Simulation summary

formula, case, theory, remark, result
the reaction Rh(CH2CHCH2)(CO)* → Rh(CH2CHCH2)* + CO* on Rh(100), -, harmonic transition-state theory on RPBE//rev-vdW-DF2, -, "log10 of the forward rate constant in s⁻¹ at 200 °C 9.7; log10 of the forward rate constant in s⁻¹ at 300 °C 10.2; log10 of the forward rate constant in s⁻¹ at 400 °C 10.5; log10 of the reverse rate constant in s⁻¹ at 300 °C, per site at unit coverages 9.0"
reaction Ir(EtCp)(cod)* → Ir(cod)* + (EtCp)* on Ir(211), "cod: 1,5-cyclooctadiene", harmonic transition-state theory on r2SCAN+rVV10//rev-vdW-DF2, "the same calculation in rev-vdW-DF2 missed its lab check on barriers; an adsorbate's ring lies on the surface, and has nearly left its metal", log10 of the forward rate constant in s⁻¹ at 200 °C 7.7; log10 of the forward rate constant in s⁻¹ at 300 °C 8.8; log10 of the forward rate constant in s⁻¹ at 400 °C 9.5
(CH3)2NNH2(ads) → CH3N(CH2)NH2(ads) + H(ads) on Ru(0001) at a PF3 precoverage of 2.9 nm⁻², 1.02 nm² cell, harmonic transition-state theory on r2SCAN+rVV10//rev-vdW-DF2, "the same calculation in rev-vdW-DF2 missed its lab check on clean surfaces' barriers; may be too fast, as any rise to the separated fragments isn't counted", log10 of the forward rate constant in s⁻¹ at 200 °C 6.4; log10 of the forward rate constant in s⁻¹ at 300 °C 7.5; log10 of the forward rate constant in s⁻¹ at 400 °C 8.3